Crystal	Space group	System	Theory	Remark	Result
bare Cu(111)	-	reaction C2H3O2* → CH3* + CO2 at a full inhibitor layer of acetic acid (bound by AcOH → C2H3O2* + ½ H2; 6.7 per nm²), 1.48 nm² cell	transition-state theory on r2SCAN+rVV10	this method missed its lab check on layers' densities and losses; a surface atom is also pulled from its site; with estimated vibrations	Arrhenius activation energy of the forward reaction at 250 °C 2.65 eV; log10 A_fwd (pre-exponential in s⁻¹, T = 250 °C) 13.2; log10 of the forward reaction rate constant in s⁻¹, T = 250 °C -12.3; log10(k_rev/s⁻¹) at 250 °C 12.3
one Na interstitial in organosilicate glass (SiCOH) with one CH3 per Si	-	q = 0, cell-to-cell mean	r2SCAN meta-GGA	the glass is a bond-switching model	Bader atomic charge of Na at the migration starting point 0.44 e; net magnetic moment (spin) before the hop 1 Bohr magnetons; distance from Na to its nearest atom at the start of migration 2.46 Å; E_strain(IS) of the amorphous host, migration 0.13 eV
a-In-Zn-O (cation ratio In:Zn = 1:5)	-	Zn atom (bonded to 5 O at 1.96 to 2.39 Å), quenched structure 2, no defects	LAK on r2SCAN geometries	such values missed their lab check; a learned potential made the glass; the sign means little, as η is near 1	⁶⁷Zn NMR quadrupolar coupling parameter C_Q -14.8 MHz
NH2NH(ads) → NH2N(ads) + H(ads) on HfN(100) with mixed Hf/N termination	-	-	optB88-vdW//rev-vdW-DF2	not checked against measurements; the program warned about an electronic state	reaction energy relative to isolated adsorbed species, without coadsorbate interactions 0.47 eV
polar orthorhombic (Pca21) Hf0.5Zr0.5O2 with Sc on 6.25% of the cation sites and compensating vacancies on 1.56% of the O sites	-	(001) film at -3% biaxial strain, one quasi-random Hf15Zr15Sc2O63 cell, uniform polarization reversal with the polar and spacer layers swapping roles	r2SCAN+rVV10	not checked against measurements	polarization reversal barrier 59.6 meV per formula unit; end-point energy difference of the switching path (final minus initial) at fixed dopant arrangement 21.1 meV per formula unit; P_s = ΔP/2 along the c axis 58.6 μC/cm²
amorphous TiO2 with 4.1 OH per nm²	-	tetrakis(dimethylamido)titanium adsorbed on a full inhibitor layer of bis(dimethylamino)dimethylsilane (bound by SiMe2(NMe2)2 + H* → SiC4H12N* + C2H7N; 2.0 per nm²), less one molecule per cell,, 1.46 nm² cell, gas at 10 Pa	transition-state theory on optB88-vdW//r2SCAN+rVV10	not checked against measurements; one patch of a glass that a learned potential made; with estimated vibrations	log₁₀ of the equilibrium fractional surface coverage of the undissociated molecule at 250 °C, reactions excluded -5.4
Ru	Fm-3m, No. 225	substitutional Zn on the Ru site at the (111) intrinsic stacking fault	RPBE on rescaled r2SCAN geometries (VASP)	not checked against measurements; the reference site may not be converged	segregation energy at the site closest to the fault plane (negative = bound) 0.366 eV; segregation energy at the lowest-energy site near the fault (negative = bound) -0.080 eV
CHCHCHC on the Si-terminated (111) surface of CoSi2	-	-	rev-vdW-DF2	-	nearest-neighbour C_ads–Si_surf distance 1.84 Å; nearest-neighbour C_ads–Co_surf distance 1.88 Å; longest carbon-carbon bond length in the adsorbate 1.40 Å; longest C–H bond in the adsorbed species 1.10 Å
Sr-Ag compound Sr3Ag2	R-3, No. 148	-	r2SCAN meta-GGA	-	a (hexagonal axes) 9.992 Å; cell dimension c referred to hexagonal axes 18.612 Å
beta-Si3N4	-	N on the Si site, charge 0, C1 symmetry, local vibrational mode: the 2nd highest of 3 found about its light atoms, in a phonon gap	HSE06 at r2SCAN's lattice	its lab check passed, but had no case like this; further local modes may be missing	harmonic frequency 800 cm⁻¹
CsCl-type RuAl(110) / one sheet of h-BN / CsCl-type RuAl(110) junction	-	ordered from the bottom up, 5:12:5 surface-cell coincidence, maximum strain 1.4%, close-packed rows of each crystal rotated from the preceding one's by 5° then 5°, zigzag rows for the 2D layer	LDA + Landauer transport	the same calculation in r2SCAN missed its lab check on sharp joins of pure metals; an idealized interface; a layer is distorted or partly rebuilt; its magnetic state is unsure	spin-up RA product 10.2 fΩ m²; spin-down channel area-specific resistance 10.2 fΩ m²
gas-phase dissociation CoCp(CO)(NH3) → Co(CO)(NH3) + Cp	-	-	ωB97M-V//ωB97X-D3(BJ)	not checked against measurements; the double hybrid and the other functionals disagree; a ground state's spin is unsure	BDE at 0 K 2.84 eV
SiH3(NiPr2) adsorbed on a free sheet of graphene	-	coverage 0.77 per nm², intact	rev-vdW-DF2//r2SCAN+rVV10	not checked against measurements	adsorbate binding energy E_b (more negative = stronger binding) -0.52 eV
m-HfO2	-	Ti in an interstitial position, ground-state structure at each charge state q	HSE06 hybrid DFT	the spin is unsure; not checked against measurements	formation energy change ΔE_form at the VBM for defect charge +2 and a -1.5% hydrostatic change in cell volume 116 meV; formation energy change ΔE_form at the VBM for defect charge +2 and a +1.5% hydrostatic change in cell volume -149 meV; strain-induced shift in formation energy under -2% in-plane biaxial strain on (001), q = +2, E_F = E_VBM 174 meV; strain-induced shift in formation energy under +2% in-plane biaxial strain on (001), q = +2, E_F = E_VBM -279 meV; strain-induced shift in formation energy for charge state q = +2 with E_F at the valence band maximum, uniaxial stress along [100], ε = -1% -58 meV; strain-induced shift in formation energy for charge state q = +2 with E_F at the valence band maximum, uniaxial stress along [100], ε = +1% 45 meV
Ir atom inserted into amorphous TiSi	-	relaxed from the largest voids, site-averaged	RPBE on r2SCAN geometries	the same calculation in r2SCAN missed its lab check; a learned potential made the glass; single hops understate the barrier to diffusion	E_m of the easiest single hop 1.62 eV; solution energy at the easiest hop's saddle against bulk Ir 0.28 eV
gas-phase dissociative electron attachment e⁻ + HfCp(OMe)3 → Hf(OMe)3⁻ + Cp	-	-	r2SCAN-D4//ωB97X-D3(BJ)	not checked against measurements	thermochemical reaction threshold ΔE(0 K) 3.75 eV
iridium silicide IrSi	Pnma, No. 62	V_Ir-V_Si divacancy	r2SCAN meta-GGA	this method missed its lab check on diffusion in compounds; the perfect crystal would probably distort at 0 K; a lower path may exist; the crystal distorts easily, so it may depend on the cell; may not be converged with the cell's size	E_a for diffusion ∥ a, including the formation energy, stoichiometric material at 300 °C 5.15 eV; Q_b (formation plus migration), stoichiometric composition at 300 °C 4.71 eV; activation energy for diffusion along c (formation + migration), stoichiometric crystal at 300 °C 5.15 eV
α-Al2O3	R-3c, No. 167	Fe-on-Al substitution, charge +1, spin 1, about C1 symmetry, nucleus: O with 3 Al at 1.88 to 2.02 Å and 1 Fe at 1.90 Å, 1.9 Å from the atom with the most spin	PBEsol on HSE06 geometries	-	isotropic hyperfine interaction with the oxygen-17 nucleus -1.34 MHz; axial component of the ¹⁷O hyperfine tensor, (A∥ − A_iso)/2 2.81 MHz; oxygen-17 quadrupole coupling constant (QCC) -3.87 MHz; Voronoi spin population of the atom 0.013 electrons
gas-phase reaction Se(OiPr)2 → Se(OH)(OiPr) + propene	-	-	r2SCAN-D4//PBE0-D3(BJ)	not checked against measurements	298 K reaction enthalpy 77.7 kJ mol⁻¹
amorphous SiO2 with 4.1 OH per nm²	-	reaction [C2H3O2]* + AlMe2(OiPr) → Me* + [C2H3O2]AlMe(OiPr) (AlMe2(OiPr) = isopropoxodimethylaluminium) at a full inhibitor layer of acetic acid (bound by AcOH + OH* → C2H3O2* + H2O; 3.4 per nm²), 1.45 nm² cell	rev-vdW-DF2//r2SCAN+rVV10	not checked against measurements; an unconfirmed saddle; one patch of a glass that a learned potential made; the slab has a lower form	transition-state energy referenced to the reactants at infinite separation 0.37 eV; ΔE‡ (from the adsorbed state) 1.63 eV
Si4O5N2 glass	-	one Kr atom, at the bottleneck of one simulation cell, within a ring of 7 Si, 3 N and 4 O, centered 2.1 Å from the nearest atom of the unperturbed glass, shortest contact Kr···O 2.56 Å	PBE0-D3(BJ) on r2SCAN+rVV10 geometries	not checked against measurements; a learned potential made the glass	gas permeation barrier, taken as the maximum insertion energy along the easiest path through the glass with respect to the free gas 3.43 eV; percolation barrier for diffusion through the glass, measured from the deepest site 3.28 eV
B4C	Cm, No. 8	Si in an interstitial position	r2SCAN with HSE06 band edges	a lower state may be missing; the guest may have taken a host atom's site; the host's gap may be too narrow	(0/-1) CTL above the VBM 2.21 eV; (0/-1) CTL below the CBM 1.58 eV; (-1/-2) CTL above the VBM 2.83 eV; (-1/-2) CTL below the CBM 0.97 eV
otherwise H-covered Si(110)	-	band of the Si-Si stretch of SiH2 bonded to two Si (mixed with the Si-Si stretch of SiH3 bonded to Si; motion of the slab's own bonds; one mode per cell) at the reacting site before the step Si2H5* → SiH* + SiH4(g) (at two bonded surface atoms (Si-Si2H5 and Si-H)), 1.3 nm² cell	r2SCAN+rVV10	less sure, as it couples to atoms that were held	harmonic vibrational frequency 460 cm⁻¹
monoclinic ZrO2	P2_1/c, No. 14	complex of F in an interstitial position and a Cl-on-O substitution, charge +2, on the O site with 3 Zr at 2.05 to 2.16 Å, atom: Cl with 2 O at 1.78 to 2.05 Å and 5 Zr at 2.47 to 3.23 Å, part of the defect	HSE06 ΔSCF on r2SCAN geometries	such values missed their lab check, which had only other elements	Cl 2p binding energy minus that of chlorine substituting for oxygen in charge state +1 2.06 eV
Co(iPr-amd)2 adsorbed on Al/Co-terminated CoAl(110)	-	iPr-amd: N,N'-diisopropylacetamidinate	rev-vdW-DF2	the program warned about an electronic state	shortest Co_ads–Co_surf distance 2.40 Å; nearest-neighbour Co_ads–Al_surf distance 2.66 Å; nearest-neighbour N_ads–Al_surf distance 2.04 Å; longest carbon-carbon bond length in the adsorbate 1.53 Å; intra-adsorbate Co–N bond length 1.97 Å; longest C–N bond in the adsorbed species 1.50 Å
Ga-site-doped GaAs (F-43m) with 3.4×10²⁰ Sn atoms per cm³ (1.56% of that sublattice)	-	without spin-orbit coupling, periodic arrangement of neutral dopant atoms, undoped bulk r2SCAN cell dimensions	r2SCAN meta-GGA	the same calculation in HSE06 missed its lab check	ΔE_BM (pristine host, rigid-band model, equal electron density) 0.667 eV; rigid-band electron optical effective mass of the undoped host at equal carrier density 0.176 m₀; unscreened plasma energy of the undoped host in the rigid-band approximation at the same electron concentration 1.64 eV
clean (110) surface of tungsten	-	reaction [O]* + Mo(CO)6 → [O]Mo(CO)5* + CO at a full inhibitor layer of CF3COOH (bound by CF3COOH → C2OF3* + O* + ½ H2; 3.4 per nm²), lateral cell area: 1.48 nm²	rev-vdW-DF2//r2SCAN+rVV10	not checked against measurements	adsorbed-product state energy with respect to the isolated reactants 0.56 eV; reaction energy including product desorption, relative to the separated reactants 1.26 eV
CsCl-type NiAl(110) / C54 TiSi2(001) junction	-	bottom → top, 8:5 surface cells, max. strain 1.9%, θ = 24° between close-packed rows of successive crystals, axes a < b < c	r2SCAN meta-GGA	this method missed its lab check; an idealized interface	work of adhesion of TiSi2 on NiAl 2.72 J m-2
single copper atom on the (111) face of silver	-	-	r2SCAN+rVV10	this method missed its lab check on barriers	minimum activation energy for surface diffusion by hopping 0.082 eV
clean c-TaN(100) with a distorted structure	-	Cl atom (bonded to Mo, and to Ta of the surface; one of 2 alike) of intact adsorbed MoO2Cl2, surface coverage 0.65 nm⁻²	PBEsol ΔSCF on r2SCAN+rVV10 geometries	not checked against measurements; the thin slab distorts; the surface is metastable, as it has a lower form; the slab is probably too thin, so it may be 0.4 eV off	Cl 2p3/2 BE shift (after adding the work function of the surface without adsorbates, reference: Cl attached to Mo in MoO2Cl2 vapor) -3.85 eV
ZnF2(110)	-	reaction ZnBr* + F* + HBr(g) → ZnBr2* + HF(g) at a top Zn atom (originally bonded to 5 F), lateral cell area of 1.65 nm²	ωB97M-V//r2SCAN+rVV10	not checked against measurements	reaction energy of ligand uptake -0.33 eV
a free-standing (010) film of 10 cation layers cut from β (C2/m) Ga2O3	-	indexed on a 12.2 × 3.0 × 5.8 Å cell, with 3 × (O replaced by 2 F) on each face per 69 Å² cell	r2SCAN+rVV10	not checked against measurements	surface stress f along the 5.81 Å cell axis (f > 0 for tension) -1.31 N/m; in-plane surface stress normal to the 5.81 Å lattice vector (positive = tensile) 0.86 N/m; surface shear stress magnitude along the 5.81 Å cell vector 0.87 N/m